{"formula": "clean NiSi(010) surface (indexed in Pnma with b as the shortest axis)", "case": "Mo atom (bonded to 2 O and 2 Cl, and to 2 Si and 2 Ni of the surface) of intact adsorbed MoO2Cl2, 0.89 nm⁻² coverage", "xc": "PBEsol ΔSCF on r²SCAN+rVV10 geometries", "remark": "not checked against measurements; the thin slab distorts; the surface is metastable, as it has a lower form; less sure for a transition metal in a compound", "ΔBE(Mo 3d5/2) vs. Mo bonded to 2 O and 2 Cl in MoO2Cl2(g) after adding Φ of the adsorbate-free surface [eV]": -5.70}
{"formula": "an O vacancy holding one H in amorphous In-Ga-Zn oxide (In:Ga:Zn = 5:1:3)", "case": "12 sampled sites that can trap electrons, Fermi level at the conduction band minimum", "xc": "hybrid DFT (HSE06)", "remark": "a learned potential made the glass; not checked against measurements", "fraction of sites with thermodynamically stable charge state +1 [%]": 100}
{"formula": "zinc-blende GaP", "sg": "F-43m", "case": "oxygen interstitial defect, neutral defects at 1e20 cm⁻³", "xc": "PBEsol (partly with r²SCAN force constants) + T-matrix and Boltzmann transport", "remark": "the same calculation in r2SCAN missed its lab check; rough, as an atom is too loosely held to be harmonic", "mean phonon-defect scattering rate τ⁻¹ at 0.5 THz from the force-constant perturbation VK alone [ns⁻¹]": 0.028, "mean phonon-defect scattering rate τ⁻¹ at 1 THz from the force-constant perturbation VK alone [ns⁻¹]": 8.4, "mean phonon-defect scattering rate τ⁻¹ at 1.5 THz from the force-constant perturbation VK alone [ns⁻¹]": 2.3, "mean phonon-defect scattering rate τ⁻¹ at 2 THz from the force-constant perturbation VK alone [ns⁻¹]": 11, "mean phonon-defect scattering rate τ⁻¹ at 3 THz from the force-constant perturbation VK alone [ns⁻¹]": 39}
{"formula": "polar orthorhombic (Pca21) ZrO2 with Yb on 12.5% of the cation sites and compensating vacancies on 3.12% of the O sites", "case": "stress-free, one quasi-random Zr28Yb4O62 cell, single domain, axis 1 the long one and 3 along the polarization as counted from fluorite", "xc": "DFT (LDA)", "remark": "not checked against measurements; the polar phase is strongly distorted; functionals disagree widely; the atoms moved further after the cell was relaxed, which leaves some stress", "piezoelectric strain coefficient d33,f of a laterally clamped film, along c [pm/V]": 2.62}